C15 Mg2La / r²SCAN / logarithmic average phonon frequency ω_log in r2SCAN: 8.6 meV / r2SCAN London penetration depth λ_L in the clean limit: 72 nm / clean-limit coherence length (r2SCAN): 381 nm / Fermi-surface variation of the superconducting energy gap Δ calculated with r2SCAN: 30 % / λ⟨ω²⟩: 80 meV²
Na2VO3 [Cmc21] / r2SCAN+U / theoretical bandgap: 2.0 eV
Ru3Sc3GeSi2 [P-62m] / r²SCAN / heat of formation: -0.9 eV per atom
ordered Hg0.25Zn0.75Sb2 [P21], temperature: 600, bands: hse06, carriers: electrons, doping: 19 / r2SCAN's bands fitted to HSE06's (with spin-orbit coupling) / input bandgap (HSE06+SOC): 0.91 eV
Al3Ga8TlO17 [R3m], spin-paired calculation / r²SCAN / theoretical minimum direct band gap: 3.63 eV
AlY3O [Pm-3m], temperature: 300 / self-consistent phonons (a learned potential corrected by r2SCAN, on DFT's structure as the potential relaxed it when warm) / lowest static phonon frequency in the supercell at room temperature (SCPH, r2SCAN-corrected potential): 34 1/cm / lowest static phonon frequency among unit-cell-doubling modes at room temperature from SCPH using an r²SCAN-corrected interatomic potential: 34 1/cm / static frequency of the lowest Γ-point optical phonon at room temperature from SCPH with an r2SCAN-corrected potential: 147 1/cm / σ^A (300 K, SCPH, r²SCAN-corrected MLIP, incl. zero-point motion): 0.17 / SCPH volume V at room temperature with an interatomic potential corrected to the r2SCAN level: 21.27 Å³/atom / vibrational free energy F_vib at room temperature (SCPH, r²SCAN-corrected ML potential): -10.8 meV atom⁻¹
Hg5Tl2Te8 [I-4m2] / r2SCAN+rVV10 / shear modulus: 12 GPa / Young's modulus E: 32 GPa
Cr2GaTe4 [Fd-3m], (111) slab / r²SCAN (remark: perhaps lowered by a distortion) / surface energy: 0.4 J/m²
Ta2Ti2Cu3O12 [Pn-3] / r2SCAN+U / bulk modulus B_0: 234 GPa
AgAuInGaTe3Se [P1] / r²SCAN / magnetic moment: 0.0 μ_B/atom
Zn2LiGe [Fm-3m] / G₀W₀@r2SCAN / excited-electron lifetime at 2 eV from one-shot GW: 10.2 fs / G0W0 electron inelastic scattering length at 2 eV: 11.4 nm / G0W0 electron inelastic scattering length at 5 eV: 3.2 nm / G0W0 hole lifetime at 2 eV: 10.2 fs / inelastic mean free path (IMFP) of 2 eV holes from G₀W₀: 10.9 nm
Sr6Ca2YO9 [P-3m1] / r2SCAN+rVV10 / calculated density: 4.91 g/cm³ / E_hull (compound itself excluded from the hull): 56 meV atom⁻¹ / cohesive energy: 5.64 eV per atom / DOS at the Fermi level: 0.08 per eV per atom
PbCa3S4 [I4/mmm] / r2SCAN+rVV10 / m*_DOS,e: 0.73 m_e / density of states effective mass of holes m_dh: 0.89 m_e / closest approach in energy of the next band to the lowest conduction band in the vicinity of the CBM: 0.22 eV / electron effective mass in the lightest direction: 0.28 m_e / m*_e along the heaviest axis: 1.54 m_e / abs(E_c↑ − E_c↓): 0.00 eV
Ba3SrSc2Ta2O12 [P42/mcm], (102) surface / r²SCAN / surface energy: 1.4 J/m²
Zn4SrGe [P-6m2] / r²SCAN / calculated density: 6.14 g/cm³ / E_hull (compound itself excluded from the hull): 184 meV atom⁻¹ / cohesive energy: 2.11 eV per atom / DOS at the Fermi level: 0.27 per eV per atom
V3O2F13 [Pnma] / r2SCAN+U+rVV10 / calculated density: 2.97 g/cm³ / E_hull (compound itself excluded from the hull): 56 meV atom⁻¹